First-principles data

* a-InGaZnO (In:Ga:Zn = 2:3:1), O atom (bonded to 2 In, 1 Ga and 1 Zn at 1.86 to 2.39 Å), sample 4, generated by quenching, no defect introduced: LAK on r2SCAN geometries (remark: such values missed their lab check; a learned potential made the glass) nuclear quadrupole coupling constant C_Q of ¹⁷O 3.36 MHz
* a-InGaO (In:Ga = 2:1), O atom (bonded to 2 In and 1 Ga; 2.85 Å from the defect) at interstitial H (charge -1; as H on metal; nearest metals In at 1.8 Å, In at 2.0 Å, Ga at 2.4 Å, Ga at 3.3 Å and Ga at 3.6 Å): HSE06 on r2SCAN geometries (remark: such values missed their lab check; a learned potential made the glass; usually not the lowest form at this charge) nuclear quadrupole coupling constant C_Q of ¹⁷O 5.61 MHz
* amorphous In-Zn oxide (In:Zn = 1:3), O atom (bonded to 1 In and 3 Zn; 2.97 Å from the defect) at an O vacancy with one H 4.1 Å away (charge -1; as H on metal; the missing O was bonded to 1 In and 3 Zn; the metals nearest to the vacant site are In at 1.4 Å, Zn at 1.8 Å, Zn at 2.1 Å, Zn at 2.7 Å and Zn at 3.3 Å): HSE06 on r2SCAN geometries (remark: such values missed their lab check; a learned potential made the glass; it may ionize in a larger cell; metals trap two of the electrons, and in HSE06 such forms are almost never as stable as charge +1) nuclear quadrupole coupling constant C_Q of ¹⁷O 2.81 MHz
* a-GaZnO (Ga:Zn = 1:2), O atom (bonded to 2 Ga and 2 Zn; 3.29 Å from the defect) at an O vacancy holding one H (charge +1; as H on metal; the missing O was bonded to 2 Ga and 1 Zn; nearest metals Zn at 1.9 Å, Ga at 2.0 Å, Ga at 2.4 Å, Zn at 3.2 Å and Ga at 3.3 Å): r2SCAN (remark: such values missed their lab check; a learned potential made the glass; the sign means little, as η is near 1) nuclear quadrupole coupling constant C_Q of ¹⁷O 1.91 MHz, asymmetry parameter η of the electric field gradient tensor 0.95
* a-InGaZnO (In:Ga:Zn = 2:1:3), O atom (bonded to 1 In and 3 Zn; 2.91 Å from the defect) at an O vacancy (charge +2; the missing O was bonded to 3 In and 1 Zn; nearest metals In at 2.2 Å, Zn at 2.4 Å, In at 2.4 Å, In at 2.5 Å and Zn at 2.8 Å): HSE06 on r2SCAN geometries (remark: such values missed their lab check; a learned potential made the glass; the sign means little, as η is near 1) nuclear quadrupole coupling constant C_Q of ¹⁷O 2.75 MHz
* a-InGaZnO (In:Ga:Zn = 1:4:1), O atom (neighbours Ga at 1.79 Å (which has 4 O), Ga at 1.84 Å (4 O), Ga at 1.93 Å (5 O); 2.23 Å from the defect) at an O vacancy (charge +2; the missing O was bonded to 3 Ga; nearest metals Ga at 2.4 Å, Ga at 2.7 Å, Ga at 2.9 Å, Ga at 3.3 Å and Ga at 3.5 Å): r2SCAN (remark: such values missed their lab check; a learned potential made the glass) nuclear quadrupole coupling constant C_Q of ¹⁷O 5.55 MHz, asymmetry parameter η of the electric field gradient tensor 0.37
* amorphous-phase In2O3, O atom (bonded to 4 In at 2.06 to 2.31 Å), sample 6, generated by quenching, no defect introduced: r2SCAN with semicore states (remark: such values missed their lab check; a learned potential made the glass) nuclear quadrupole coupling constant C_Q of ¹⁷O 3.39 MHz
* a-InGaZnO (In:Ga:Zn = 3:1:2), O atom (bonded to 2 In and 2 Zn; 3.40 Å from the defect) at interstitial H (charge +1; as a hydroxyl; nearest metals Zn at 2.4 Å, Zn at 2.5 Å, Zn at 2.7 Å, Zn at 2.8 Å and Ga at 3.1 Å): HSE06 on r2SCAN geometries (remark: such values missed their lab check; a learned potential made the glass) nuclear quadrupole coupling constant C_Q of ¹⁷O 1.54 MHz
* a-GaZnO (Ga:Zn = 5:1), O atom (bonded to 2 Ga and 1 Zn at 1.85 to 2.05 Å), sample 6, generated by quenching, no defect introduced: LAK on r2SCAN geometries (remark: such values missed their lab check; a learned potential made the glass) nuclear quadrupole coupling constant C_Q of ¹⁷O 4.86 MHz
* a-InZnO (In:Zn = 1:2), O atom (bonded to 1 In and 3 Zn at 1.89 to 2.12 Å), sample 7, generated by quenching, no defect introduced: r2SCAN with semicore states (remark: such values missed their lab check; a learned potential made the glass) nuclear quadrupole coupling constant C_Q of ¹⁷O -1.00 MHz
* amorphous-phase Ga2O3, O atom (bonded to 3 Ga; 3.73 Å from the defect) at an O vacancy holding one H (charge -1; as H on metal; the missing O was bonded to 3 Ga; nearest metals Ga at 1.7 Å, Ga at 1.9 Å, Ga at 2.1 Å, Ga at 3.1 Å and Ga at 3.3 Å): HSE06 on r2SCAN geometries (remark: such values missed their lab check; a learned potential made the glass; metals trap two of the electrons; includes a lasting rearrangement of the glass) nuclear quadrupole coupling constant C_Q of ¹⁷O 5.17 MHz
* amorphous In-Ga-Zn oxide (In:Ga:Zn = 5:1:6), O atom (bonded to 1 In, 1 Ga and 2 Zn; 3.99 Å from the defect) at interstitial H (charge -1; as a hydroxyl; nearest metals Zn at 2.2 Å, Zn at 2.4 Å, In at 2.5 Å, Zn at 2.7 Å and In at 2.7 Å): r2SCAN (remark: such values missed their lab check; a learned potential made the glass; it may ionize in a larger cell; metals trap two of the electrons, and in HSE06 such forms are almost never as stable as charge +1) nuclear quadrupole coupling constant C_Q of ¹⁷O -1.86 MHz, asymmetry parameter η of the electric field gradient tensor 0.61
* amorphous In-Ga-Zn oxide (In:Ga:Zn = 2:1:1), O atom (bonded to 3 In and 1 Ga; 3.95 Å from the defect) at interstitial H (charge -1; as a hydroxyl; nearest metals Zn at 2.6 Å, Ga at 2.7 Å, In at 2.7 Å, In at 2.7 Å and Zn at 3.1 Å): HSE06 on r2SCAN geometries (remark: such values missed their lab check; a learned potential made the glass; it may ionize in a larger cell; metals trap two of the electrons, and in HSE06 such forms are almost never as stable as charge +1) nuclear quadrupole coupling constant C_Q of ¹⁷O -2.72 MHz
* amorphous In-Ga oxide (In:Ga = 1:5), O atom (bonded to 3 Ga at 1.87 to 1.96 Å), defect-free, quenched sample 7: LAK on r2SCAN geometries (remark: such values missed their lab check; a learned potential made the glass; the sign means little, as η is near 1) nuclear quadrupole coupling constant C_Q of ¹⁷O 4.26 MHz
* a-InZnO (In:Zn = 5:1), O atom (bonded to 4 In at 2.13 to 2.23 Å) (the lower in coupling of 2 such), sample 3, generated by quenching, no defect introduced: LAK on r2SCAN geometries (remark: such values missed their lab check; a learned potential made the glass; the sign means little, as η is near 1) nuclear quadrupole coupling constant C_Q of ¹⁷O 1.70 MHz
* a-InGaZnO (In:Ga:Zn = 5:1:3), O atom (bonded to 2 In, 1 Ga and 1 Zn; 3.07 Å from the defect) at an O vacancy with one H 2.5 Å away (charge -1; as H on metal; the missing O was bonded to 2 In, 1 Ga and 1 Zn; the metals nearest to the vacant site are In at 1.8 Å, In at 1.9 Å, In at 2.7 Å, In at 3.3 Å and Ga at 3.6 Å): r2SCAN (remark: such values missed their lab check; a learned potential made the glass; it may ionize in a larger cell; metals trap two of the electrons, and in HSE06 such forms are almost never as stable as charge +1) nuclear quadrupole coupling constant C_Q of ¹⁷O -3.50 MHz, asymmetry parameter η of the electric field gradient tensor 0.56
* a-GaZnO (Ga:Zn = 2:1), O atom (bonded to 2 Ga and 1 Zn; 2.60 Å from the defect) at an O vacancy holding one H (charge -1; as H on metal; the missing O was bonded to 3 Ga; nearest metals Ga at 1.2 Å, Ga at 1.8 Å, Ga at 2.8 Å, Ga at 2.9 Å and Zn at 3.5 Å): HSE06 on r2SCAN geometries (remark: such values missed their lab check; a learned potential made the glass; metals trap two of the electrons) nuclear quadrupole coupling constant C_Q of ¹⁷O 6.06 MHz
* a-InGaZnO (In:Ga:Zn = 1:3:2), O atom (bonded to 2 Ga and 1 Zn; to 1 In, 2 Ga and 1 Zn without the defect; 3.66 Å from the defect) at an O vacancy holding one H (charge -1; as H on metal; the missing O was bonded to 2 In, 1 Ga and 1 Zn; nearest metals Ga at 2.1 Å, In at 2.2 Å, Zn at 2.2 Å, In at 2.4 Å and Zn at 3.2 Å): LAK on r2SCAN geometries (remark: such values missed their lab check; a learned potential made the glass; it may ionize in a larger cell; metals trap two of the electrons, and in HSE06 such forms are almost never as stable as charge +1) nuclear quadrupole coupling constant C_Q of ¹⁷O 4.10 MHz
* a-InGaZnO (In:Ga:Zn = 1:3:6), O atom (bonded to 1 Ga and 2 Zn; to 1 Ga and 3 Zn without the defect; 2.86 Å from the defect) at an O vacancy with one H 4.0 Å away (charge -1; as H on metal; the missing O was bonded to 2 Ga and 2 Zn; the metals nearest to the vacant site are Ga at 1.3 Å, Zn at 1.8 Å, Zn at 2.0 Å, Zn at 3.1 Å and Ga at 3.6 Å): LAK on r2SCAN geometries (remark: such values missed their lab check; a learned potential made the glass; metals trap two of the electrons, and in HSE06 such forms are almost never as stable as charge +1; includes a lasting rearrangement of the glass) nuclear quadrupole coupling constant C_Q of ¹⁷O 4.07 MHz
* a-InGaZnO (In:Ga:Zn = 4:1:1), O atom (bonded to 1 In and 2 Ga; 3.22 Å from the defect) at an O vacancy (charge +2; the missing O was bonded to 2 In and 1 Ga; nearest metals In at 2.3 Å, Ga at 2.6 Å, In at 2.8 Å, Zn at 3.0 Å and In at 3.8 Å): LAK on r2SCAN geometries (remark: such values missed their lab check; a learned potential made the glass; the sign means little, as η is near 1) nuclear quadrupole coupling constant C_Q of ¹⁷O 4.72 MHz
* a-InGaO (In:Ga = 1:1), O atom (bonded to 1 In and 2 Ga; 3.24 Å from the defect) at an O vacancy (charge +2; the missing O was bonded to 1 In and 2 Ga; nearest metals Ga at 2.2 Å, Ga at 2.3 Å, In at 2.5 Å, Ga at 2.8 Å and Ga at 3.6 Å): LAK on r2SCAN geometries (remark: such values missed their lab check; a learned potential made the glass) nuclear quadrupole coupling constant C_Q of ¹⁷O 4.54 MHz
* low-density non-crystalline InGaZnO4 (mass density 5.24 g/cm³), O atom (bonded to 1 In and 2 Ga; 3.05 Å from the defect) at an O vacancy with one H 2.5 Å away (charge -1; as H on metal; the missing O was bonded to 2 In and 2 Zn; the metals nearest to the vacant site are In at 1.7 Å, Zn at 1.8 Å, In at 2.1 Å, Zn at 2.3 Å and Ga at 3.4 Å): r2SCAN (remark: such values missed their lab check; a learned potential made the glass; it may ionize in a larger cell; metals trap two of the electrons, and in HSE06 such forms are almost never as stable as charge +1) nuclear quadrupole coupling constant C_Q of ¹⁷O 4.96 MHz, asymmetry parameter η of the electric field gradient tensor 0.37
* amorphous In-Ga oxide (In:Ga = 1:2), O atom (bonded to 3 Ga; 2.79 Å from the defect) at an O vacancy (charge 0; the missing O was bonded to 3 Ga; nearest metals Ga at 1.6 Å, Ga at 1.7 Å, Ga at 2.3 Å, Ga at 2.9 Å and Ga at 3.1 Å): HSE06 on r2SCAN geometries (remark: such values missed their lab check; a learned potential made the glass) nuclear quadrupole coupling constant C_Q of ¹⁷O 5.71 MHz
* amorphous In-Ga-Zn oxide (In:Ga:Zn = 1:1:2), O atom (bonded to 3 In and 1 Zn; 3.48 Å from the defect) at an O vacancy holding one H (charge -1; as H on metal; the missing O was bonded to 1 In, 1 Ga and 2 Zn; nearest metals In at 2.0 Å, Zn at 2.0 Å, Zn at 2.1 Å, Ga at 2.2 Å and Zn at 3.4 Å): LAK on r2SCAN geometries (remark: such values missed their lab check; a learned potential made the glass; metals trap two of the electrons, and in HSE06 such forms are almost never as stable as charge +1) nuclear quadrupole coupling constant C_Q of ¹⁷O 1.10 MHz
* a-InZnO (In:Zn = 1:1), O atom (bonded to 2 In and 2 Zn; 3.85 Å from the defect) at an O vacancy (charge +2; the missing O was bonded to 2 In and 2 Zn; nearest metals Zn at 2.4 Å, In at 2.5 Å, Zn at 2.7 Å, In at 2.8 Å and Zn at 2.9 Å): LAK on r2SCAN geometries (remark: such values missed their lab check; a learned potential made the glass) nuclear quadrupole coupling constant C_Q of ¹⁷O -1.91 MHz
* a-InGaZnO (In:Ga:Zn = 10:1:1), O atom (neighbours In at 2.05 Å (which has 6 O), In at 2.10 Å (5 O), In at 2.10 Å (5 O); 2.07 Å from the defect) at an O vacancy (charge +2; the missing O was bonded to 3 In; nearest metals In at 1.8 Å, In at 2.4 Å, In at 2.5 Å, In at 3.2 Å and In at 3.3 Å): HSE06 on r2SCAN geometries (remark: such values missed their lab check; a learned potential made the glass; the sign means little, as η is near 1) nuclear quadrupole coupling constant C_Q of ¹⁷O 4.33 MHz, asymmetry parameter η of the electric field gradient tensor 0.76
* a-InGaZnO (In:Ga:Zn = 1:2:1), O atom (bonded to 1 In and 2 Ga at 1.82 to 2.10 Å), sample 6, generated by quenching, no defect introduced: LAK on r2SCAN geometries (remark: such values missed their lab check; a learned potential made the glass) nuclear quadrupole coupling constant C_Q of ¹⁷O 5.21 MHz
* a-InZnO (In:Zn = 2:1), O atom (bonded to 4 In; 3.16 Å from the defect) at interstitial H (charge -1; as H on metal; nearest metals In at 1.9 Å, In at 2.0 Å, In at 2.2 Å, In at 3.0 Å and Zn at 3.3 Å): LAK on r2SCAN geometries (remark: such values missed their lab check; a learned potential made the glass; usually not the lowest form at this charge; includes a lasting rearrangement of the glass) nuclear quadrupole coupling constant C_Q of ¹⁷O 3.03 MHz
* amorphous Ga-Zn oxide (Ga:Zn = 1:1), O atom (bonded to 2 Ga and 1 Zn; 2.90 Å from the defect) at an O vacancy holding one H (charge +1; as H on metal; the missing O was bonded to 2 Ga and 1 Zn; nearest metals Ga at 1.8 Å, Zn at 2.1 Å, Ga at 2.8 Å, Zn at 2.9 Å and Ga at 3.2 Å): LAK on r2SCAN geometries (remark: such values missed their lab check; a learned potential made the glass) nuclear quadrupole coupling constant C_Q of ¹⁷O 5.65 MHz
* a-InZnO (In:Zn = 1:5), O atom (bonded to 3 Zn; to 4 Zn without the defect; 2.98 Å from the defect) at interstitial H (charge -1; as H on metal; nearest metals Zn at 1.6 Å, Zn at 1.7 Å, Zn at 2.4 Å, Zn at 2.5 Å and In at 3.1 Å): r2SCAN (remark: such values missed their lab check; a learned potential made the glass; usually not the lowest form at this charge) nuclear quadrupole coupling constant C_Q of ¹⁷O -4.01 MHz, asymmetry parameter η of the electric field gradient tensor 0.62
* a-InGaZnO (In:Ga:Zn = 2:1:2), O atom (bonded to 3 In and 1 Zn; 3.40 Å from the defect) at an O vacancy with one H 2.1 Å away (charge -1; as H on metal; the missing O was bonded to 3 In and 1 Zn; the metals nearest to the vacant site are Zn at 1.7 Å, In at 1.7 Å, In at 2.1 Å, In at 2.6 Å and Zn at 3.6 Å): r2SCAN (remark: such values missed their lab check; a learned potential made the glass; it may ionize in a larger cell; metals trap two of the electrons, and in HSE06 such forms are almost never as stable as charge +1) nuclear quadrupole coupling constant C_Q of ¹⁷O -3.12 MHz, asymmetry parameter η of the electric field gradient tensor 0.63
* a-InGaO (In:Ga = 3:1), O atom (bonded to 3 In and 1 Ga at 2.04 to 2.21 Å), sample 6, generated by quenching, no defect introduced: r2SCAN with semicore states (remark: such values missed their lab check; a learned potential made the glass) nuclear quadrupole coupling constant C_Q of ¹⁷O 1.83 MHz